Relaxed structures from a DFT study of Sn on Ga's site at the threading edge (a-type) dislocation in GaN (P63mc)

They can include metastable forms and reference structures, such as a clean host or a free molecule. Learned potentials proposed many of the starting structures, and made any amorphous part.

The defect in the dipole's cell (Ga339N340Sn, charge +1), relaxed in r2SCAN:
680
Lattice="27.1075 0 -0.0001 1.6682 27.6389 -0.0003 0 0 10.3674" pbc="T T T"
Ga 19.464 0.206 0.001
Ga 22.823 0.234 0.005
Ga 16.092 0.315 0.001
Ga 26.225 0.373 0.004
Ga 2.527 0.546 0.003
Ga 12.696 0.502 0
Ga 5.929 0.693 0.001
Ga 9.298 0.678 0
Ga 1.492 17.202 0.001
Ga 4.538 17.364 0
Ga 23.997 19.594 0.026
Ga 18.41 19.761 0.007
Ga 26.934 19.91 0.017
Ga 15.43 19.974 0
Ga 2.904 20.074 0.007
Ga 12.34 20.11 -0.001
Ga 6.043 20.165 0.001
Ga 9.2 20.176 -0.001
Ga 20.998 22.47 0.048
Ga 17.514 22.592 0.009
Ga 28.146 22.715 0.014
Ga 4.332 22.848 0.004
Ga 14.169 22.78 0
Ga 7.611 22.909 0
Ga 10.882 22.886 -0.001
Ga 22.819 25.118 0.018
Ga 19.385 25.188 0.007
Ga 26.281 25.291 0.014
Ga 15.979 25.369 0.002
Ga 2.569 25.453 0.007
Ga 12.604 25.546 0
Ga 5.936 25.586 0.002
Ga 9.269 25.623 0.001
Ga 24.923 22.598 0.101
N 18.028 8.436 1.943
N 21.16 8.381 1.943
N 24.299 8.42 1.943
N 14.935 8.58 1.942
N 27.408 8.555 1.942
N 3.326 8.78 1.934
N 11.92 8.793 1.933
N 6.144 9.182 1.885
N 9.105 9.187 1.884
N 19.634 11.183 1.934
N 22.701 11.166 1.934
N 16.599 11.329 1.935
N 25.75 11.284 1.936
N 1.637 11.516 1.935
N 13.609 11.546 1.934
N 4.571 11.816 1.92
N 10.678 11.829 1.919
N 7.625 11.942 1.914
N 21.171 13.921 1.922
N 24.195 13.998 1.926
N 18.166 14.063 1.927
N 15.192 14.305 1.935
N 27.166 14.257 1.935
N 3.034 14.51 1.933
N 12.215 14.534 1.931
N 6.081 14.655 1.93
N 9.168 14.662 1.929
N 22.669 16.674 1.911
N 19.711 16.764 1.915
N 25.592 16.99 1.931
N 16.772 17.06 1.934
N 1.473 17.227 1.941
N 13.775 17.266 1.937
N 4.526 17.378 1.94
N 7.624 17.433 1.939
N 10.721 17.396 1.938
N 23.945 19.72 1.923
N 18.445 19.798 1.932
N 15.435 19.987 1.94
N 2.895 20.08 1.95
N 12.341 20.115 1.944
N 6.039 20.164 1.948
N 9.198 20.177 1.946
N 19.467 0.175 1.968
N 22.821 0.196 1.97
N 16.101 0.278 1.967
N 26.215 0.328 1.967
N 2.52 0.506 1.967
N 12.703 0.467 1.966
N 5.927 0.667 1.971
N 9.3 0.653 1.971
N 17.829 2.926 1.96
N 21.144 2.889 1.961
N 24.472 2.938 1.961
N 14.483 3.05 1.962
N 0.735 3.069 1.962
N 11.081 3.249 1.967
N 4.154 3.26 1.967
N 7.62 3.447 1.981
N 19.522 5.629 1.953
N 22.781 5.627 1.954
N 16.258 5.708 1.955
N 26.061 5.704 1.955
N 2.278 5.86 1.96
N 12.954 5.865 1.959
N 5.694 6.134 1.971
N 9.548 6.137 1.971
N 21.242 19.548 1.971
N 26.915 19.932 1.95
N 21.056 22.359 1.996
N 24.707 22.473 1.991
N 17.53 22.566 1.968
N 28.109 22.682 1.969
N 4.323 22.827 1.961
N 14.172 22.761 1.959
N 7.608 22.893 1.958
N 10.881 22.871 1.957
N 19.406 25.138 1.975
N 22.822 25.079 1.984
N 26.251 25.226 1.974
N 15.988 25.336 1.966
N 2.556 25.412 1.968
N 12.608 25.52 1.964
N 5.93 25.558 1.965
N 9.268 25.6 1.965
Ga 19.477 2.031 2.591
Ga 22.815 2.049 2.593
Ga 16.13 2.129 2.591
Ga 26.184 2.171 2.594
Ga 2.482 2.348 2.595
Ga 12.743 2.315 2.593
Ga 5.914 2.527 2.598
Ga 9.321 2.516 2.597
Ga 21.15 4.733 2.589
Ga 17.871 4.771 2.588
Ga 24.438 4.781 2.589
Ga 0.653 4.907 2.59
Ga 14.568 4.892 2.588
Ga 4.046 5.098 2.595
Ga 11.191 5.091 2.593
Ga 7.621 5.314 2.632
Ga 16.431 7.548 2.589
Ga 19.576 7.469 2.589
Ga 22.742 7.466 2.589
Ga 25.9 7.541 2.59
Ga 1.906 7.683 2.591
Ga 13.336 7.692 2.589
Ga 4.922 7.897 2.59
Ga 10.328 7.902 2.589
Ga 21.163 10.211 2.587
Ga 18.074 10.27 2.587
Ga 24.26 10.252 2.588
Ga 15.032 10.421 2.587
Ga 27.321 10.392 2.588
Ga 3.21 10.619 2.585
Ga 12.042 10.636 2.583
Ga 6.127 10.973 2.583
Ga 9.126 10.978 2.582
Ga 19.631 13.002 2.584
Ga 22.703 12.983 2.584
Ga 25.752 13.11 2.586
Ga 16.608 13.162 2.583
Ga 1.627 13.356 2.585
Ga 13.629 13.389 2.583
Ga 4.596 13.627 2.587
Ga 10.659 13.64 2.585
Ga 7.627 13.74 2.585
Ga 21.165 15.718 2.579
Ga 24.217 15.805 2.58
Ga 18.156 15.883 2.576
Ga 15.204 16.148 2.584
Ga 27.164 16.093 2.587
Ga 3.044 16.334 2.59
Ga 12.211 16.36 2.586
Ga 6.09 16.472 2.589
Ga 9.164 16.48 2.588
Ga 22.641 18.46 2.56
Ga 19.763 18.57 2.565
Ga 25.508 18.82 2.6
Ga 16.867 18.9 2.589
Ga 1.403 19.056 2.598
Ga 13.846 19.1 2.588
Ga 4.493 19.204 2.593
Ga 10.752 19.224 2.588
Ga 7.623 19.26 2.589
Ga 23.001 21.4 2.576
Ga 19.165 21.546 2.577
Ga 26.506 21.718 2.619
Ga 15.776 21.798 2.583
Ga 2.713 21.899 2.596
Ga 12.49 21.942 2.586
Ga 5.986 21.993 2.591
Ga 9.237 22.007 2.588
Ga 21.096 24.218 2.601
Ga 24.572 24.324 2.614
Ga 17.642 24.405 2.589
Ga 28.01 24.513 2.601
Ga 14.251 24.597 2.59
Ga 4.279 24.661 2.595
Ga 7.608 24.73 2.592
Ga 10.918 24.709 2.59
Ga 19.431 27.001 2.593
Ga 22.812 26.952 2.596
Ga 26.215 27.076 2.599
Ga 16.029 27.183 2.592
Ga 2.521 27.25 2.597
Ga 5.921 27.403 2.594
Ga 9.278 27.449 2.593
Ga 12.634 27.369 2.592
Ga 7.626 8.457 2.714
N 21.151 4.746 4.546
N 17.874 4.783 4.547
N 24.435 4.797 4.547
N 0.646 4.928 4.548
N 14.575 4.908 4.548
N 16.44 7.542 4.534
N 19.579 7.469 4.535
N 22.74 7.468 4.536
N 25.892 7.54 4.534
N 1.887 7.674 4.529
N 13.356 7.677 4.529
N 4.887 7.871 4.519
N 10.365 7.873 4.519
N 7.627 8.159 4.506
N 21.163 10.205 4.528
N 24.264 10.243 4.529
N 18.069 10.258 4.528
N 15.026 10.401 4.528
N 27.328 10.376 4.528
N 3.219 10.601 4.525
N 12.034 10.615 4.524
N 6.142 10.93 4.501
N 9.112 10.935 4.5
N 19.622 12.987 4.52
N 22.708 12.972 4.521
N 16.591 13.138 4.523
N 25.768 13.092 4.523
N 1.642 13.336 4.527
N 13.614 13.367 4.526
N 4.611 13.605 4.519
N 10.644 13.617 4.518
N 7.627 13.72 4.515
N 21.162 15.696 4.504
N 24.234 15.783 4.508
N 18.133 15.852 4.51
N 15.194 16.127 4.527
N 27.17 16.078 4.529
N 3.051 16.319 4.531
N 12.201 16.343 4.528
N 6.092 16.46 4.528
N 9.159 16.467 4.527
N 22.665 18.417 4.476
N 19.721 18.511 4.49
N 25.486 18.808 4.531
N 16.877 18.883 4.529
N 1.386 19.049 4.542
N 13.851 19.088 4.535
N 4.485 19.201 4.54
N 10.753 19.218 4.537
N 7.62 19.257 4.538
N 12.497 21.95 4.549
N 9.238 22.016 4.548
N 19.478 2.047 4.555
N 16.131 2.149 4.555
N 22.816 2.068 4.556
N 26.184 2.198 4.555
N 12.742 2.343 4.558
N 2.482 2.38 4.559
N 9.318 2.538 4.567
N 5.915 2.55 4.568
N 4.04 5.124 4.558
N 11.196 5.114 4.558
N 7.621 5.325 4.591
N 23.042 21.443 4.557
N 19.174 21.555 4.559
N 26.468 21.742 4.579
N 15.791 21.806 4.553
N 2.695 21.913 4.558
N 5.979 22.004 4.55
N 21.1 24.215 4.576
N 24.574 24.337 4.578
N 17.645 24.428 4.559
N 28.002 24.539 4.564
N 14.254 24.619 4.555
N 4.275 24.684 4.558
N 7.607 24.749 4.555
N 10.919 24.727 4.554
N 19.433 27.016 4.562
N 22.812 26.963 4.566
N 26.215 27.099 4.563
N 16.028 27.21 4.558
N 2.521 27.281 4.56
N 5.922 27.43 4.56
N 12.631 27.394 4.559
N 9.278 27.471 4.56
Ga 19.464 0.204 5.186
Ga 22.823 0.227 5.187
Ga 16.095 0.308 5.184
Ga 26.22 0.366 5.187
Ga 2.525 0.544 5.186
Ga 12.696 0.501 5.184
Ga 5.928 0.692 5.185
Ga 9.298 0.678 5.184
Ga 17.827 2.949 5.181
Ga 21.144 2.911 5.181
Ga 24.473 2.966 5.182
Ga 0.737 3.103 5.181
Ga 14.481 3.077 5.179
Ga 4.156 3.296 5.181
Ga 11.078 3.282 5.179
Ga 7.62 3.459 5.182
Ga 19.524 5.638 5.177
Ga 22.781 5.638 5.177
Ga 16.262 5.717 5.175
Ga 26.058 5.717 5.176
Ga 2.273 5.874 5.171
Ga 12.959 5.874 5.17
Ga 5.697 6.162 5.168
Ga 9.545 6.164 5.167
Ga 18.028 8.427 5.178
Ga 21.16 8.375 5.178
Ga 24.299 8.414 5.178
Ga 27.406 8.542 5.179
Ga 14.939 8.563 5.178
Ga 3.319 8.758 5.177
Ga 11.929 8.77 5.176
Ga 6.177 9.125 5.156
Ga 9.075 9.129 5.155
Ga 22.705 11.15 5.178
Ga 19.628 11.164 5.178
Ga 16.587 11.304 5.177
Ga 25.762 11.264 5.179
Ga 1.65 11.492 5.176
Ga 13.598 11.52 5.175
Ga 4.593 11.787 5.172
Ga 10.658 11.799 5.171
Ga 7.626 11.916 5.17
Ga 21.168 13.893 5.177
Ga 18.145 14.029 5.176
Ga 24.21 13.97 5.178
Ga 27.184 14.231 5.177
Ga 15.173 14.278 5.175
Ga 3.054 14.486 5.179
Ga 12.197 14.51 5.177
Ga 6.09 14.638 5.177
Ga 9.161 14.645 5.176
Ga 22.681 16.625 5.163
Ga 19.685 16.698 5.171
Ga 16.758 17.032 5.175
Ga 25.6 16.963 5.179
Ga 1.483 17.206 5.185
Ga 13.764 17.245 5.18
Ga 4.533 17.365 5.184
Ga 7.624 17.424 5.181
Ga 10.714 17.382 5.181
Ga 23.897 19.693 5.178
Ga 18.465 19.774 5.175
Ga 26.894 19.918 5.192
Ga 15.444 19.975 5.182
Ga 2.888 20.075 5.189
Ga 12.344 20.11 5.182
Ga 6.038 20.165 5.185
Ga 9.199 20.176 5.183
Ga 21.015 22.358 5.206
Ga 24.67 22.496 5.214
Ga 17.524 22.593 5.186
Ga 28.103 22.708 5.197
Ga 4.323 22.846 5.188
Ga 14.172 22.779 5.182
Ga 7.609 22.908 5.184
Ga 10.882 22.885 5.183
Ga 22.82 25.108 5.196
Ga 19.396 25.165 5.189
Ga 26.256 25.262 5.198
Ga 2.561 25.447 5.19
Ga 15.981 25.369 5.186
Ga 12.604 25.546 5.184
Ga 5.934 25.585 5.186
Ga 9.269 25.622 5.184
Ga 21.219 19.214 5.313
N 17.829 2.925 7.144
N 21.143 2.888 7.144
N 24.471 2.937 7.145
N 14.483 3.049 7.145
N 0.735 3.068 7.146
N 19.522 5.628 7.137
N 22.781 5.626 7.137
N 16.258 5.708 7.139
N 26.061 5.703 7.139
N 2.278 5.86 7.143
N 12.954 5.864 7.143
N 18.028 8.435 7.127
N 21.16 8.379 7.127
N 24.299 8.419 7.127
N 14.935 8.579 7.126
N 27.408 8.554 7.126
N 3.326 8.779 7.118
N 11.92 8.793 7.117
N 6.144 9.182 7.069
N 9.105 9.187 7.068
N 19.633 11.18 7.117
N 22.701 11.164 7.117
N 16.598 11.327 7.12
N 25.751 11.282 7.119
N 1.637 11.515 7.119
N 13.609 11.546 7.118
N 4.571 11.816 7.103
N 10.678 11.829 7.102
N 7.625 11.942 7.098
N 21.17 13.914 7.106
N 24.197 13.991 7.109
N 18.164 14.06 7.113
N 15.191 14.305 7.118
N 27.166 14.256 7.119
N 3.034 14.51 7.117
N 12.215 14.534 7.115
N 6.081 14.655 7.114
N 9.168 14.662 7.113
N 22.67 16.645 7.078
N 19.706 16.749 7.095
N 25.588 16.987 7.118
N 16.773 17.059 7.117
N 1.471 17.229 7.125
N 13.775 17.266 7.121
N 4.525 17.378 7.124
N 7.623 17.434 7.122
N 10.721 17.396 7.122
N 21.248 19.494 7.131
N 23.927 19.716 7.108
N 18.441 19.803 7.108
N 26.911 19.935 7.129
N 15.431 19.989 7.123
N 2.892 20.079 7.132
N 12.339 20.115 7.127
N 6.038 20.164 7.131
N 9.197 20.177 7.13
N 4.319 22.826 7.145
N 14.17 22.761 7.142
N 7.606 22.892 7.141
N 10.88 22.871 7.141
N 12.607 25.521 7.148
N 5.929 25.557 7.149
N 9.268 25.6 7.148
N 19.466 0.174 7.153
N 22.818 0.194 7.153
N 16.102 0.276 7.15
N 26.212 0.325 7.151
N 2.519 0.505 7.151
N 12.702 0.467 7.15
N 5.926 0.666 7.155
N 9.3 0.653 7.154
N 11.081 3.248 7.151
N 4.154 3.26 7.151
N 7.62 3.447 7.165
N 5.694 6.133 7.154
N 9.548 6.137 7.154
N 21.038 22.334 7.159
N 24.64 22.445 7.191
N 17.526 22.567 7.152
N 28.094 22.679 7.155
N 19.404 25.134 7.157
N 22.815 25.077 7.166
N 26.242 25.217 7.163
N 15.988 25.336 7.15
N 2.553 25.41 7.152
Ga 22.676 18.42 7.726
Ga 19.736 18.556 7.729
Ga 22.85 21.337 7.715
Ga 19.478 2.03 7.775
Ga 22.814 2.048 7.775
Ga 16.131 2.128 7.774
Ga 26.183 2.169 7.776
Ga 2.481 2.347 7.779
Ga 12.743 2.315 7.777
Ga 5.914 2.527 7.781
Ga 9.321 2.516 7.78
Ga 21.15 4.733 7.772
Ga 17.871 4.77 7.772
Ga 24.438 4.78 7.773
Ga 0.652 4.906 7.773
Ga 14.568 4.892 7.772
Ga 4.045 5.098 7.778
Ga 11.191 5.091 7.777
Ga 7.621 5.314 7.816
Ga 16.431 7.547 7.773
Ga 19.576 7.468 7.772
Ga 22.742 7.465 7.772
Ga 25.9 7.54 7.773
Ga 1.906 7.683 7.774
Ga 13.335 7.691 7.773
Ga 4.922 7.897 7.774
Ga 10.328 7.902 7.773
Ga 21.163 10.21 7.771
Ga 18.073 10.269 7.771
Ga 24.26 10.251 7.772
Ga 15.032 10.42 7.771
Ga 27.322 10.39 7.772
Ga 3.21 10.619 7.768
Ga 12.042 10.636 7.767
Ga 6.127 10.973 7.767
Ga 9.126 10.978 7.766
Ga 19.629 12.998 7.768
Ga 22.703 12.98 7.768
Ga 25.754 13.106 7.769
Ga 16.606 13.16 7.768
Ga 1.627 13.356 7.768
Ga 13.628 13.389 7.766
Ga 4.596 13.627 7.77
Ga 10.658 13.64 7.769
Ga 7.627 13.74 7.769
Ga 21.164 15.711 7.761
Ga 24.219 15.795 7.766
Ga 18.152 15.878 7.766
Ga 15.203 16.147 7.766
Ga 27.164 16.093 7.767
Ga 3.043 16.335 7.773
Ga 12.21 16.36 7.77
Ga 6.089 16.472 7.772
Ga 9.163 16.48 7.771
Ga 25.5 18.826 7.753
Ga 16.863 18.902 7.761
Ga 1.397 19.061 7.776
Ga 13.843 19.101 7.77
Ga 4.491 19.205 7.774
Ga 10.751 19.224 7.771
Ga 7.622 19.26 7.772
Ga 19.149 21.544 7.752
Ga 26.459 21.726 7.753
Ga 15.773 21.798 7.765
Ga 2.703 21.899 7.771
Ga 12.489 21.942 7.769
Ga 5.983 21.993 7.773
Ga 9.236 22.007 7.772
Ga 21.094 24.21 7.756
Ga 24.561 24.29 7.77
Ga 17.641 24.405 7.772
Ga 28.004 24.51 7.778
Ga 14.251 24.597 7.773
Ga 4.277 24.66 7.777
Ga 7.607 24.73 7.775
Ga 10.918 24.709 7.774
Ga 22.812 26.946 7.777
Ga 19.431 26.999 7.773
Ga 26.21 27.069 7.774
Ga 2.519 27.249 7.778
Ga 16.029 27.183 7.775
Ga 5.92 27.403 7.777
Ga 9.278 27.449 7.777
Ga 12.633 27.369 7.776
Ga 7.626 8.457 7.897
N 22.726 18.371 9.648
N 19.479 2.049 9.739
N 22.816 2.07 9.739
N 16.13 2.153 9.738
N 26.184 2.201 9.738
N 12.742 2.343 9.742
N 2.482 2.381 9.742
N 21.151 4.747 9.73
N 17.874 4.784 9.73
N 24.436 4.798 9.73
N 0.647 4.929 9.732
N 14.574 4.91 9.732
N 4.04 5.124 9.741
N 11.196 5.114 9.741
N 16.44 7.543 9.717
N 19.579 7.469 9.719
N 22.74 7.468 9.719
N 25.892 7.54 9.718
N 1.888 7.673 9.713
N 13.357 7.678 9.713
N 4.888 7.871 9.703
N 10.365 7.873 9.702
N 7.628 8.159 9.689
N 21.162 10.205 9.712
N 24.264 10.243 9.713
N 18.069 10.259 9.712
N 15.027 10.403 9.712
N 27.329 10.374 9.712
N 3.22 10.599 9.708
N 12.034 10.615 9.707
N 6.143 10.929 9.685
N 9.113 10.934 9.684
N 19.623 12.988 9.704
N 22.708 12.971 9.704
N 16.596 13.144 9.708
N 25.771 13.088 9.707
N 1.646 13.333 9.71
N 13.614 13.366 9.71
N 4.613 13.604 9.703
N 10.645 13.617 9.702
N 7.628 13.719 9.698
N 21.164 15.699 9.689
N 24.236 15.775 9.697
N 18.152 15.87 9.701
N 15.195 16.124 9.71
N 27.183 16.069 9.71
N 3.057 16.317 9.713
N 12.202 16.342 9.711
N 6.095 16.459 9.711
N 9.16 16.467 9.71
N 19.714 18.538 9.657
N 25.55 18.793 9.695
N 16.856 18.874 9.705
N 1.409 19.046 9.723
N 13.845 19.086 9.718
N 4.494 19.199 9.723
N 10.752 19.217 9.72
N 7.623 19.256 9.721
N 22.607 21.264 9.721
N 26.504 21.731 9.742
N 15.787 21.803 9.737
N 2.709 21.91 9.737
N 12.496 21.949 9.732
N 5.983 22.004 9.733
N 9.239 22.016 9.731
N 21.089 24.267 9.74
N 17.646 24.426 9.743
N 28.008 24.54 9.747
N 14.253 24.619 9.739
N 4.278 24.685 9.741
N 7.608 24.749 9.738
N 10.919 24.727 9.737
N 19.428 27.029 9.743
N 22.818 26.965 9.749
N 26.215 27.108 9.742
N 16.028 27.21 9.741
N 2.522 27.284 9.742
N 5.923 27.431 9.743
N 12.631 27.394 9.743
N 9.278 27.472 9.743
N 9.318 2.538 9.751
N 5.915 2.551 9.751
N 7.621 5.325 9.775
N 19.175 21.541 9.752
N 24.573 24.327 9.752
Ga 6.178 9.125 10.339
Ga 9.075 9.129 10.339
Sn 21.285 19.644 10.319
Ga 17.827 2.95 10.364
Ga 21.144 2.913 10.365
Ga 24.474 2.968 10.365
Ga 0.738 3.104 10.365
Ga 14.48 3.079 10.363
Ga 4.157 3.297 10.365
Ga 11.078 3.282 10.363
Ga 7.62 3.459 10.366
Ga 19.524 5.639 10.361
Ga 22.781 5.639 10.361
Ga 16.262 5.718 10.359
Ga 26.058 5.717 10.359
Ga 2.273 5.874 10.355
Ga 12.959 5.875 10.354
Ga 5.698 6.162 10.351
Ga 9.544 6.164 10.351
Ga 18.028 8.428 10.362
Ga 21.159 8.376 10.362
Ga 24.299 8.414 10.362
Ga 27.406 8.541 10.363
Ga 14.939 8.564 10.361
Ga 3.32 8.757 10.361
Ga 11.929 8.77 10.36
Ga 22.704 11.15 10.362
Ga 19.628 11.166 10.362
Ga 16.589 11.308 10.361
Ga 25.763 11.262 10.363
Ga 1.652 11.489 10.36
Ga 13.598 11.52 10.359
Ga 4.594 11.786 10.356
Ga 10.658 11.798 10.355
Ga 7.627 11.915 10.353
Ga 21.168 13.894 10.36
Ga 18.152 14.04 10.359
Ga 24.212 13.965 10.362
Ga 27.189 14.224 10.361
Ga 15.173 14.276 10.359
Ga 3.056 14.484 10.362
Ga 12.197 14.509 10.36
Ga 6.092 14.637 10.361
Ga 9.162 14.645 10.36
Ga 22.679 16.617 10.366
Ga 19.711 16.73 10.363
Ga 25.615 16.939 10.362
Ga 16.757 17.025 10.361
Ga 13.764 17.243 10.364
Ga 7.626 17.424 10.365
Ga 10.715 17.382 10.364
